Relaxed structures from a DFT study of interstitial N at the Si core of the basal 90° Shockley partial in SiC (P63mc)

They can include metastable forms and reference structures, such as a clean host or a free molecule. Learned potentials proposed many of the starting structures, and made any amorphous part.

The host after the guest has left (448 C and 448 Si atoms), relaxed in r2SCAN:
896
Lattice="19.5304 -20.1947 -1.4829 17.7455 20.1947 1.5496 0 0 12.3107" pbc="T T T"
C 7.006 -2.979 -0.083
Si 5.327 -2.254 -0.097
C 19.11 -17.965 -0.009
Si 20.906 -17.345 -0.017
C 20.989 -15.451 0.002
C 15.701 -15.41 0.006
Si 17.473 -14.792 0.008
Si 22.78 -14.83 0.005
C 17.505 -12.899 0.022
C 22.816 -12.926 0.028
Si 15.743 -12.263 0.024
Si 21.044 -12.288 0.027
C 10.429 -10.411 0.02
C 15.738 -10.386 0.036
C 21.051 -10.394 0.041
Si 13.964 -9.77 0.034
Si 19.272 -9.758 0.042
C 8.645 -7.949 0.002
C 13.939 -7.893 0.049
Si 10.417 -7.353 0.035
C 31.787 -5.294 0.046
Si 6.929 -4.852 -0.032
C 33.702 -2.797 0.025
Si 31.927 -2.114 0.038
Si 26.389 -12.324 0.05
C 26.396 -10.409 0.056
Si 24.613 -9.764 0.051
C 19.246 -7.863 0.056
C 24.601 -7.855 0.062
C 29.966 -7.837 0.065
Si 15.694 -7.253 0.057
Si 21.018 -7.236 0.06
Si 26.382 -7.213 0.069
C 10.408 -5.505 0.06
C 15.641 -5.371 0.078
C 20.963 -5.344 0.074
C 26.359 -5.31 0.086
Si 12.135 -4.815 0.08
Si 17.389 -4.726 0.078
Si 22.733 -4.705 0.078
Si 28.172 -4.698 0.103
C 12.08 -2.93 0.126
C 17.275 -2.834 0.094
C 22.625 -2.81 0.09
Si 15.48 -2.217 0.111
Si 20.8 -2.196 0.088
C 15.258 -0.332 0.136
C 20.602 -0.31 0.092
Si 18.786 0.322 0.099
C 28.127 -2.842 0.167
Si 10.316 -2.406 0.155
Si 26.289 -2.234 0.19
Si 13.43 0.28 0.189
C 26.473 -0.41 0.313
C 9.895 -0.574 0.453
C 8.306 -0.559 1.104
Si 7.885 -2.391 1.443
C 2.926 -0.318 1.43
C 29.719 -0.221 1.431
Si 4.756 0.291 1.376
C 4.939 2.181 1.439
Si 6.779 2.764 1.443
Si 18.255 -17.327 1.533
C 23.66 -15.475 1.54
C 18.335 -15.436 1.544
Si 14.844 -14.762 1.546
Si 20.116 -14.811 1.545
Si 7.763 -7.349 1.535
C 7.775 -5.493 1.521
C 4.429 -2.876 1.455
Si 2.705 -2.214 1.464
C 34.891 -0.284 1.544
Si 36.689 0.337 1.535
Si 31.477 0.391 1.55
C 31.609 2.293 1.541
Si 33.379 2.897 1.547
Si 28.201 3.008 1.529
C 6.823 4.672 1.499
C 28.195 4.863 1.54
C 15.792 12.315 1.542
C 21.096 12.283 1.537
Si 17.578 12.935 1.537
Si 22.868 12.887 1.535
Si 12.227 12.985 1.54
C 17.633 14.828 1.52
C 22.903 14.764 1.515
Si 14.077 15.5 1.527
Si 19.425 15.453 1.511
C 19.543 17.351 1.482
Si 17.798 17.999 1.492
C 25.489 -12.953 1.582
C 14.863 -12.881 1.559
C 20.154 -12.912 1.562
Si 13.096 -12.261 1.558
Si 18.387 -12.278 1.564
Si 23.713 -12.303 1.573
C 13.089 -10.396 1.569
C 18.389 -10.39 1.578
C 23.721 -10.4 1.587
Si 11.313 -9.8 1.562
Si 16.614 -9.758 1.579
Si 21.938 -9.762 1.585
Si 27.288 -9.764 1.6
C 11.3 -7.94 1.574
C 16.586 -7.87 1.594
C 21.918 -7.861 1.598
C 27.291 -7.842 1.607
Si 13.051 -7.292 1.59
Si 18.349 -7.241 1.598
Si 23.696 -7.23 1.602
Si 29.081 -7.208 1.619
C 13.015 -5.419 1.615
C 18.291 -5.354 1.614
C 23.649 -5.337 1.616
C 29.1 -5.301 1.63
Si 9.538 -4.916 1.6
Si 14.749 -4.748 1.621
Si 20.05 -4.717 1.614
Si 25.427 -4.694 1.636
Si 30.92 -4.673 1.604
C 14.649 -2.856 1.649
C 19.933 -2.824 1.623
C 31.001 -2.774 1.596
Si 18.126 -2.203 1.631
Si 23.501 -2.183 1.629
Si 34.655 -2.178 1.56
Si 29.216 -2.095 1.578
C 17.927 -0.317 1.637
C 23.328 -0.292 1.607
Si 21.47 0.335 1.61
C 10.513 2.084 1.648
C 15.946 2.203 1.634
C 21.28 2.223 1.6
C 26.478 2.335 1.594
Si 12.308 2.769 1.642
Si 17.71 2.837 1.615
Si 23.022 2.863 1.591
C 12.241 4.671 1.601
C 17.621 4.726 1.592
C 22.94 4.748 1.571
Si 8.629 5.282 1.563
Si 14.024 5.332 1.596
Si 19.386 5.364 1.582
Si 24.687 5.407 1.554
Si 29.958 5.468 1.557
C 8.638 7.213 1.559
C 13.994 7.24 1.576
C 19.342 7.257 1.568
C 24.653 7.285 1.555
C 29.958 7.334 1.567
Si 12.206 7.863 1.571
Si 17.56 7.881 1.57
Si 22.877 7.887 1.56
Si 28.183 7.926 1.56
C 12.206 9.776 1.558
C 17.549 9.773 1.556
C 22.859 9.762 1.554
Si 10.428 10.43 1.552
Si 15.773 10.412 1.556
Si 21.089 10.395 1.552
Si 26.397 10.383 1.558
C 9.553 -3.086 1.665
C 25.323 -2.807 1.675
Si 12.865 -2.258 1.674
Si 16.112 0.31 1.662
C 12.578 -0.375 1.755
Si 10.706 0.186 1.89
Si 26.767 0.499 1.915
Si 7.489 0.205 2.752
C 5.615 -0.361 2.887
Si 28.888 0.56 2.903
Si 6.929 -4.852 3.046
C 7.005 -2.979 2.995
Si 5.326 -2.254 2.981
Si 2.071 0.321 2.981
C 7.686 2.103 2.972
C 2.244 2.212 2.999
Si 4.058 2.823 2.988
Si 5.933 5.327 3.04
Si 22.063 15.422 3.046
C 16.882 17.367 3.036
C 19.109 -17.967 3.069
Si 20.905 -17.345 3.061
C 20.988 -15.452 3.08
C 15.697 -15.415 3.083
Si 17.469 -14.795 3.085
Si 22.779 -14.831 3.083
C 17.503 -12.902 3.099
C 22.815 -12.926 3.107
Si 15.741 -12.267 3.1
Si 21.043 -12.289 3.105
Si 26.389 -12.324 3.129
C 10.429 -10.409 3.096
C 15.737 -10.389 3.113
C 21.05 -10.395 3.12
C 26.397 -10.409 3.136
Si 13.964 -9.77 3.111
Si 19.271 -9.759 3.12
Si 24.616 -9.759 3.129
C 8.645 -7.949 3.079
C 13.939 -7.893 3.127
C 19.245 -7.863 3.135
C 24.61 -7.844 3.14
Si 10.417 -7.353 3.112
Si 15.694 -7.253 3.135
Si 21.017 -7.235 3.138
Si 26.396 -7.199 3.148
C 10.408 -5.505 3.137
C 31.808 -5.323 3.142
Si 28.176 -4.599 3.143
C 33.733 -2.81 3.11
C 28.167 -2.615 3.133
Si 31.967 -2.15 3.117
C 20.598 -0.306 3.146
C 32.273 -0.262 3.086
Si 34.056 0.355 3.086
C 23.885 2.249 3.138
C 34.219 2.247 3.085
C 29.048 2.412 3.058
Si 9.547 2.69 3.14
Si 20.37 2.848 3.137
Si 25.593 2.954 3.116
Si 30.793 2.964 3.08
C 9.531 4.623 3.12
C 14.941 4.711 3.138
C 20.285 4.734 3.119
C 25.56 4.819 3.099
C 30.827 4.835 3.091
Si 11.324 5.294 3.131
Si 16.715 5.354 3.129
Si 22.041 5.377 3.109
Si 27.311 5.464 3.081
C 11.313 7.217 3.112
C 16.674 7.253 3.112
C 22 7.264 3.099
C 27.3 7.326 3.095
Si 9.532 7.858 3.099
Si 14.886 7.875 3.112
Si 20.223 7.882 3.103
Si 25.524 7.91 3.094
C 9.537 9.779 3.092
C 14.88 9.776 3.097
C 20.207 9.767 3.093
C 25.511 9.772 3.095
Si 13.101 10.419 3.094
Si 18.436 10.405 3.092
Si 23.737 10.385 3.091
C 13.117 12.336 3.083
C 18.452 12.302 3.078
C 23.736 12.259 3.078
Si 20.229 12.919 3.072
Si 14.911 12.95 3.079
C 14.961 14.848 3.065
C 20.281 14.808 3.053
Si 16.766 15.469 3.057
C 29.974 -7.848 3.155
C 15.641 -5.37 3.155
C 20.96 -5.344 3.151
C 26.379 -5.282 3.162
Si 12.135 -4.815 3.158
Si 17.389 -4.725 3.156
Si 22.729 -4.703 3.153
C 12.081 -2.93 3.204
C 17.275 -2.833 3.171
C 22.613 -2.806 3.16
Si 10.317 -2.406 3.232
Si 15.48 -2.216 3.187
Si 20.793 -2.192 3.159
Si 26.215 -2.103 3.194
C 15.258 -0.332 3.212
Si 18.783 0.323 3.163
Si 24.069 0.357 3.198
C 13.25 2.172 3.192
C 18.617 2.215 3.152
Si 15.025 2.819 3.17
C 25.839 -0.251 3.311
Si 13.43 0.28 3.265
C 9.896 -0.573 3.53
C 8.307 -0.559 4.181
C 4.428 -2.875 4.534
Si 7.886 -2.392 4.521
Si 2.703 -2.214 4.544
C 2.924 -0.319 4.511
C 29.63 -0.188 4.481
Si 4.755 0.291 4.456
C 4.939 2.181 4.518
Si 6.779 2.764 4.521
Si 18.25 -17.329 4.609
C 23.659 -15.475 4.618
C 18.334 -15.437 4.621
Si 14.838 -14.767 4.622
Si 20.114 -14.811 4.622
C 14.86 -12.884 4.636
C 20.153 -12.913 4.64
Si 13.095 -12.261 4.633
Si 18.386 -12.279 4.641
C 13.089 -10.396 4.645
Si 11.313 -9.8 4.64
Si 7.763 -7.349 4.613
C 7.775 -5.494 4.599
Si 34.661 -2.181 4.645
Si 29.201 -2.045 4.636
C 34.884 -0.287 4.629
Si 36.684 0.336 4.617
Si 31.415 0.393 4.592
C 31.601 2.284 4.614
Si 33.371 2.89 4.623
Si 28.179 3.021 4.599
C 6.823 4.672 4.577
C 22.926 4.76 4.649
C 28.186 4.873 4.616
Si 8.629 5.282 4.641
Si 24.667 5.435 4.631
Si 29.955 5.461 4.628
C 8.638 7.213 4.637
C 19.343 7.257 4.645
C 24.644 7.304 4.632
C 29.957 7.33 4.643
Si 12.207 7.862 4.649
Si 17.561 7.881 4.647
Si 22.871 7.895 4.637
Si 28.182 7.929 4.635
C 12.209 9.774 4.637
C 17.549 9.773 4.634
C 22.854 9.767 4.631
Si 10.43 10.425 4.636
Si 15.774 10.411 4.634
Si 21.087 10.398 4.629
Si 26.396 10.382 4.635
C 15.792 12.314 4.621
C 21.094 12.285 4.615
Si 17.577 12.935 4.615
Si 22.867 12.888 4.613
Si 12.237 12.97 4.629
C 17.633 14.828 4.599
C 22.902 14.764 4.593
Si 14.092 15.487 4.609
Si 19.426 15.453 4.589
C 19.545 17.35 4.561
Si 17.8 17.998 4.571
C 18.006 19.893 4.556
C 25.488 -12.952 4.66
Si 23.713 -12.301 4.65
C 18.388 -10.391 4.655
C 23.723 -10.397 4.664
Si 16.614 -9.758 4.655
Si 21.94 -9.759 4.662
Si 27.29 -9.759 4.678
C 11.3 -7.939 4.651
C 16.585 -7.869 4.671
C 21.922 -7.856 4.675
C 27.293 -7.833 4.685
Si 13.051 -7.292 4.667
Si 18.348 -7.24 4.675
Si 23.7 -7.22 4.679
Si 29.075 -7.181 4.685
C 13.016 -5.419 4.692
C 18.29 -5.353 4.691
C 23.655 -5.322 4.69
C 29.085 -5.243 4.685
Si 9.538 -4.916 4.678
Si 14.749 -4.748 4.699
Si 20.048 -4.714 4.691
Si 25.435 -4.664 4.699
Si 30.915 -4.66 4.676
C 9.554 -3.086 4.743
C 14.651 -2.855 4.727
C 19.93 -2.82 4.699
C 25.335 -2.771 4.718
C 30.99 -2.758 4.661
Si 18.125 -2.2 4.708
Si 23.473 -2.166 4.702
C 17.927 -0.314 4.71
C 23.185 -0.288 4.702
Si 16.112 0.311 4.737
Si 21.407 0.334 4.697
C 10.514 2.085 4.725
C 15.945 2.203 4.71
C 21.251 2.228 4.68
C 26.441 2.383 4.662
Si 12.308 2.769 4.72
Si 17.709 2.837 4.692
Si 22.988 2.876 4.666
C 12.241 4.672 4.679
C 17.622 4.726 4.669
Si 14.026 5.331 4.674
Si 19.387 5.364 4.659
C 13.996 7.239 4.654
Si 12.866 -2.258 4.752
C 12.58 -0.375 4.833
Si 26.605 0.527 4.863
Si 10.707 0.186 4.968
Si 7.49 0.205 5.83
C 5.617 -0.361 5.964
Si 28.791 0.541 5.979
C 7.687 2.102 6.05
C 19.102 -17.966 6.148
Si 20.902 -17.346 6.139
Si 6.929 -4.852 6.124
C 7.006 -2.979 6.073
Si 5.327 -2.254 6.059
Si 2.065 0.321 6.062
C 2.241 2.212 6.078
C 29.014 2.399 6.124
Si 4.056 2.823 6.066
Si 30.772 2.951 6.147
Si 5.932 5.327 6.118
C 20.28 14.809 6.133
Si 22.062 15.422 6.124
Si 16.769 15.468 6.139
C 16.886 17.366 6.119
C 20.986 -15.452 6.157
C 15.696 -15.413 6.159
Si 17.469 -14.794 6.161
Si 22.778 -14.83 6.16
C 17.503 -12.901 6.177
C 22.815 -12.926 6.183
Si 15.741 -12.265 6.176
Si 21.043 -12.288 6.182
Si 26.389 -12.321 6.206
C 10.428 -10.408 6.175
C 15.737 -10.387 6.19
C 21.05 -10.393 6.197
C 26.397 -10.405 6.212
Si 13.963 -9.77 6.188
Si 19.271 -9.758 6.197
Si 24.616 -9.755 6.206
C 8.645 -7.949 6.157
C 13.939 -7.893 6.204
C 19.246 -7.862 6.211
C 24.61 -7.839 6.216
C 29.967 -7.829 6.225
Si 10.417 -7.353 6.19
Si 15.694 -7.252 6.212
Si 21.017 -7.233 6.215
Si 26.394 -7.189 6.222
C 10.409 -5.505 6.215
C 15.642 -5.369 6.233
C 20.96 -5.342 6.228
C 26.374 -5.27 6.232
C 31.799 -5.312 6.218
Si 12.135 -4.815 6.236
Si 17.39 -4.724 6.234
Si 22.728 -4.7 6.23
Si 28.165 -4.577 6.216
C 22.605 -2.806 6.238
C 33.717 -2.805 6.189
C 28.148 -2.595 6.201
Si 20.784 -2.187 6.239
Si 26.19 -2.083 6.248
Si 31.948 -2.143 6.193
C 20.562 -0.303 6.24
C 32.226 -0.255 6.15
Si 23.983 0.366 6.247
Si 34.026 0.357 6.158
C 18.609 2.216 6.234
C 34.214 2.247 6.159
C 23.856 2.262 6.206
Si 9.548 2.69 6.218
Si 15.026 2.819 6.248
Si 20.36 2.852 6.22
Si 25.553 2.994 6.177
C 9.531 4.623 6.198
C 14.942 4.711 6.217
C 20.282 4.738 6.201
C 30.817 4.826 6.165
C 25.544 4.851 6.169
Si 11.324 5.295 6.209
Si 16.716 5.354 6.207
Si 22.036 5.383 6.19
Si 27.3 5.484 6.152
C 11.313 7.218 6.191
C 16.675 7.253 6.19
C 21.999 7.268 6.18
C 27.295 7.341 6.169
Si 9.531 7.858 6.178
Si 14.888 7.874 6.19
Si 20.222 7.884 6.182
Si 25.519 7.918 6.173
C 9.536 9.778 6.172
C 14.882 9.774 6.177
C 20.205 9.768 6.171
C 25.509 9.777 6.174
Si 13.104 10.417 6.175
Si 18.435 10.406 6.171
Si 23.735 10.388 6.169
C 13.122 12.329 6.169
C 18.45 12.303 6.157
C 23.735 12.261 6.155
Si 14.913 12.948 6.162
Si 20.228 12.92 6.151
C 14.966 14.845 6.151
C 12.081 -2.93 6.281
C 17.278 -2.831 6.25
Si 10.317 -2.407 6.31
Si 15.482 -2.215 6.266
C 15.262 -0.33 6.291
C 25.73 -0.239 6.273
Si 13.432 0.28 6.344
Si 18.767 0.324 6.25
C 13.251 2.172 6.27
C 9.896 -0.574 6.608
C 8.308 -0.559 7.259
C 29.635 -0.212 7.532
Si 4.756 0.291 7.532
C 4.429 -2.876 7.611
Si 7.886 -2.392 7.598
Si 2.704 -2.213 7.621
C 2.927 -0.319 7.587
C 4.939 2.181 7.595
Si 6.78 2.764 7.599
Si 28.154 3.063 7.64
C 19.541 17.352 7.643
C 17.994 19.894 7.64
Si 18.247 -17.326 7.688
C 23.659 -15.475 7.694
C 18.333 -15.434 7.699
Si 14.847 -14.755 7.699
Si 20.115 -14.81 7.699
C 25.488 -12.952 7.737
C 14.864 -12.876 7.713
C 20.153 -12.912 7.717
Si 13.097 -12.259 7.71
Si 18.387 -12.276 7.718
Si 23.713 -12.3 7.727
C 13.089 -10.395 7.723
C 18.389 -10.389 7.732
C 23.722 -10.396 7.74
Si 11.313 -9.8 7.718
Si 16.614 -9.757 7.732
Si 21.939 -9.759 7.739
C 11.3 -7.939 7.73
C 16.586 -7.868 7.748
Si 7.763 -7.349 7.691
Si 13.051 -7.292 7.745
C 7.775 -5.494 7.676
C 30.967 -2.749 7.742
Si 34.632 -2.174 7.73
Si 29.178 -2.051 7.725
C 34.838 -0.279 7.716
Si 36.662 0.338 7.699
Si 31.395 0.404 7.676
Si 26.535 0.572 7.716
C 31.6 2.289 7.681
C 26.4 2.443 7.706
Si 22.988 2.88 7.747
Si 33.37 2.894 7.695
C 6.822 4.672 7.654
C 22.927 4.764 7.732
C 28.177 4.902 7.683
Si 8.629 5.283 7.719
Si 19.386 5.365 7.74
Si 24.669 5.438 7.718
Si 29.954 5.469 7.701
C 8.637 7.213 7.715
C 13.995 7.241 7.732
C 19.343 7.258 7.725
C 24.646 7.306 7.716
C 29.958 7.336 7.718
Si 12.206 7.864 7.728
Si 17.561 7.881 7.726
Si 22.871 7.896 7.718
Si 28.182 7.93 7.714
C 12.206 9.779 7.716
C 17.549 9.774 7.713
C 22.855 9.768 7.71
Si 10.427 10.434 7.709
Si 15.774 10.412 7.714
Si 21.087 10.398 7.707
Si 26.395 10.383 7.714
C 15.792 12.316 7.704
C 21.095 12.285 7.692
Si 17.577 12.936 7.696
Si 22.867 12.888 7.691
Si 12.234 12.979 7.706
C 17.632 14.83 7.682
C 22.902 14.764 7.671
Si 14.085 15.492 7.688
Si 19.425 15.454 7.669
Si 17.794 17.999 7.655
Si 27.288 -9.755 7.754
C 21.921 -7.856 7.751
C 27.289 -7.827 7.761
Si 18.35 -7.239 7.753
Si 23.699 -7.219 7.756
Si 29.07 -7.174 7.76
C 13.016 -5.419 7.77
C 18.292 -5.352 7.769
C 23.652 -5.322 7.767
C 29.076 -5.235 7.759
Si 9.538 -4.916 7.756
Si 14.75 -4.747 7.777
Si 20.051 -4.713 7.771
Si 25.427 -4.661 7.768
Si 30.905 -4.648 7.754
C 9.554 -3.086 7.82
C 14.651 -2.855 7.804
C 19.935 -2.819 7.785
C 25.314 -2.77 7.775
Si 12.867 -2.257 7.829
Si 18.127 -2.199 7.791
Si 23.464 -2.161 7.776
C 17.926 -0.313 7.801
C 23.169 -0.282 7.786
Si 16.112 0.311 7.822
Si 21.397 0.336 7.782
C 10.514 2.085 7.803
C 15.945 2.204 7.792
C 21.249 2.23 7.762
Si 12.309 2.769 7.798
Si 17.708 2.838 7.774
C 12.242 4.672 7.756
C 17.621 4.727 7.75
Si 14.025 5.332 7.751
C 12.581 -0.375 7.911
Si 10.707 0.186 8.045
Si 28.636 0.7 8.77
Si 7.49 0.205 8.907
C 5.617 -0.361 9.041
Si 5.327 -2.254 9.136
Si 2.067 0.321 9.134
C 7.687 2.103 9.127
Si 4.057 2.823 9.142
C 19.106 -17.964 9.222
Si 20.904 -17.344 9.215
C 20.987 -15.451 9.234
C 15.706 -15.394 9.239
Si 17.476 -14.785 9.241
Si 22.779 -14.83 9.237
C 8.645 -7.949 9.235
Si 6.93 -4.852 9.201
C 7.006 -2.979 9.151
C 25.759 -0.244 9.23
C 2.242 2.212 9.154
C 34.204 2.256 9.241
C 29.046 2.464 9.15
Si 30.797 2.982 9.208
C 30.828 4.848 9.238
Si 5.932 5.327 9.194
Si 27.31 5.476 9.24
C 9.534 9.783 9.246
C 20.207 9.768 9.249
Si 18.436 10.406 9.249
Si 23.737 10.386 9.247
C 18.452 12.302 9.235
C 23.736 12.259 9.233
Si 20.229 12.92 9.229
Si 14.909 12.956 9.242
C 20.281 14.809 9.21
C 14.955 14.855 9.234
Si 22.063 15.422 9.202
Si 16.761 15.473 9.219
C 16.866 17.373 9.202
C 17.507 -12.895 9.255
C 22.815 -12.926 9.26
Si 15.743 -12.262 9.255
Si 21.044 -12.287 9.259
Si 26.388 -12.322 9.283
C 10.429 -10.41 9.254
C 15.738 -10.385 9.268
C 21.05 -10.393 9.274
C 26.396 -10.406 9.288
Si 13.964 -9.77 9.267
Si 19.272 -9.757 9.274
Si 24.615 -9.757 9.283
C 13.939 -7.893 9.282
C 19.247 -7.861 9.289
C 24.607 -7.841 9.294
C 29.965 -7.831 9.297
Si 10.417 -7.353 9.268
Si 15.694 -7.253 9.29
Si 21.019 -7.233 9.293
Si 26.389 -7.191 9.3
C 10.409 -5.505 9.293
C 15.642 -5.37 9.311
C 20.965 -5.341 9.307
C 26.364 -5.27 9.307
C 31.778 -5.281 9.309
Si 12.135 -4.815 9.313
Si 17.39 -4.724 9.312
Si 22.734 -4.698 9.311
Si 28.151 -4.59 9.296
C 17.277 -2.832 9.329
C 22.625 -2.802 9.329
C 33.671 -2.78 9.279
C 28.091 -2.603 9.27
Si 15.482 -2.216 9.345
Si 20.797 -2.189 9.326
Si 26.176 -2.085 9.297
Si 31.876 -2.103 9.297
C 20.587 -0.304 9.338
C 32.128 -0.216 9.281
Si 18.778 0.323 9.339
Si 24.025 0.371 9.304
Si 33.987 0.371 9.26
C 13.251 2.172 9.348
C 18.615 2.216 9.317
C 23.875 2.264 9.285
Si 9.547 2.69 9.295
Si 15.025 2.819 9.327
Si 20.368 2.85 9.303
Si 25.574 2.991 9.254
C 9.531 4.623 9.275
C 14.941 4.711 9.295
C 20.285 4.737 9.283
C 25.554 4.845 9.26
Si 11.324 5.295 9.287
Si 16.715 5.355 9.286
Si 22.04 5.38 9.273
C 11.312 7.219 9.268
C 16.673 7.254 9.268
C 22.001 7.266 9.261
C 27.3 7.335 9.253
Si 9.531 7.861 9.254
Si 14.886 7.876 9.268
Si 20.223 7.883 9.262
Si 25.523 7.913 9.257
C 14.879 9.777 9.255
C 25.51 9.774 9.254
Si 13.101 10.424 9.255
C 13.116 12.342 9.25
C 12.081 -2.93 9.359
Si 10.317 -2.406 9.387
C 15.26 -0.331 9.371
Si 13.431 0.28 9.422
C 9.896 -0.574 9.685
C 8.307 -0.559 10.336
Si 26.942 0.58 10.32
Si 4.756 0.291 10.609
C 4.429 -2.876 10.688
Si 7.886 -2.392 10.676
Si 2.705 -2.213 10.697
C 2.926 -0.318 10.662
C 4.939 2.181 10.672
C 26.502 2.345 10.742
Si 6.78 2.764 10.676
Si 28.22 3.029 10.738
C 6.822 4.672 10.731
C 22.903 14.764 10.748
Si 19.425 15.454 10.745
C 19.541 17.352 10.717
Si 17.795 18 10.729
C 17.999 19.895 10.708
Si 18.255 -17.323 10.765
C 23.659 -15.475 10.772
C 18.337 -15.432 10.777
Si 14.85 -14.752 10.781
Si 20.117 -14.809 10.777
C 25.489 -12.952 10.814
C 14.865 -12.875 10.793
C 20.155 -12.911 10.795
Si 13.097 -12.26 10.791
Si 18.388 -12.276 10.797
Si 23.712 -12.302 10.804
C 13.089 -10.395 10.802
C 18.389 -10.388 10.811
C 23.721 -10.399 10.817
Si 11.313 -9.8 10.796
Si 16.614 -9.757 10.811
Si 21.94 -9.759 10.817
Si 27.287 -9.76 10.831
C 11.3 -7.939 10.807
C 16.586 -7.869 10.826
C 21.922 -7.855 10.83
C 27.286 -7.837 10.836
Si 7.764 -7.349 10.769
Si 13.052 -7.292 10.823
Si 18.349 -7.24 10.831
Si 23.701 -7.22 10.835
Si 29.07 -7.19 10.833
C 7.775 -5.494 10.754
C 13.016 -5.419 10.848
C 18.292 -5.353 10.847
C 23.661 -5.319 10.848
C 29.063 -5.266 10.834
Si 9.538 -4.916 10.833
Si 20.051 -4.716 10.848
Si 30.853 -4.605 10.84
C 30.841 -2.626 10.847
Si 34.642 -2.171 10.797
C 34.871 -0.279 10.771
Si 36.677 0.339 10.763
C 21.271 2.226 10.844
C 31.612 2.362 10.774
Si 23.011 2.872 10.826
Si 33.382 2.921 10.78
C 12.241 4.672 10.834
C 17.621 4.727 10.828
C 22.936 4.755 10.813
C 28.201 4.875 10.771
Si 8.629 5.283 10.796
Si 14.024 5.332 10.829
Si 19.387 5.365 10.818
Si 24.682 5.421 10.806
Si 29.965 5.471 10.782
C 8.637 7.214 10.792
C 13.994 7.241 10.809
C 19.342 7.258 10.803
C 24.65 7.294 10.8
C 29.961 7.336 10.797
Si 12.205 7.864 10.805
Si 17.56 7.882 10.804
Si 22.875 7.891 10.798
Si 28.184 7.928 10.795
C 12.205 9.778 10.792
C 17.549 9.774 10.79
C 22.857 9.764 10.788
Si 10.427 10.434 10.784
Si 15.774 10.413 10.79
Si 21.089 10.396 10.785
Si 26.397 10.382 10.792
C 15.793 12.316 10.779
C 21.096 12.283 10.77
Si 17.578 12.936 10.772
Si 22.868 12.887 10.768
Si 12.225 12.993 10.789
C 17.633 14.83 10.756
Si 14.066 15.51 10.77
Si 14.749 -4.748 10.854
Si 25.442 -4.662 10.858
C 9.554 -3.086 10.898
C 14.65 -2.856 10.882
C 19.935 -2.823 10.861
C 25.372 -2.743 10.893
Si 12.866 -2.258 10.907
Si 18.127 -2.202 10.868
Si 23.508 -2.17 10.872
Si 28.803 -2.051 10.94
C 17.928 -0.316 10.879
C 23.28 -0.287 10.877
Si 16.112 0.31 10.9
Si 21.45 0.336 10.874
Si 31.362 0.506 10.863
C 10.513 2.085 10.881
C 15.946 2.203 10.869
Si 12.308 2.769 10.875
Si 17.71 2.838 10.853
C 12.579 -0.375 10.989
Si 10.706 0.186 11.123
C 27.693 -0.33 11.617
Si 7.49 0.206 11.985
C 5.616 -0.361 12.119
Si 29.217 0.55 12.116
Si 2.07 0.321 12.211
C 7.687 2.103 12.205
C 2.243 2.213 12.231
Si 4.057 2.824 12.22
C 32.279 -0.235 12.32
Si 34.055 0.365 12.314
C 34.219 2.257 12.315
C 29.049 2.402 12.284
Si 25.647 2.894 12.331
Si 30.796 3 12.32
C 25.582 4.782 12.327
C 30.828 4.856 12.329
Si 5.932 5.327 12.272
Si 22.042 5.376 12.348
Si 27.32 5.46 12.317
C 11.312 7.218 12.345
C 16.673 7.254 12.345
C 22 7.262 12.337
C 27.302 7.324 12.33
Si 9.531 7.86 12.332
Si 14.885 7.875 12.345
Si 20.223 7.882 12.338
Si 25.527 7.911 12.332
C 9.535 9.781 12.323
C 14.879 9.776 12.331
C 20.207 9.767 12.326
C 25.513 9.772 12.331
Si 13.101 10.421 12.329
Si 18.437 10.405 12.326
Si 23.739 10.384 12.325
C 13.117 12.337 12.32
C 18.453 12.302 12.311
C 23.737 12.258 12.311
Si 20.23 12.919 12.306
Si 14.91 12.955 12.314
C 20.282 14.808 12.287
C 14.957 14.854 12.301
Si 22.063 15.422 12.279
Si 16.763 15.472 12.292
C 16.873 17.371 12.271
Si 24.183 0.375 12.377
C 13.25 2.172 12.425
C 18.62 2.214 12.391
C 23.921 2.246 12.358
Si 9.547 2.69 12.372
Si 15.025 2.819 12.404
Si 20.374 2.849 12.377
C 9.531 4.623 12.352
C 14.94 4.711 12.372
C 20.286 4.735 12.358
Si 11.323 5.295 12.364
Si 16.714 5.355 12.363
C 18.002 19.895 13.782
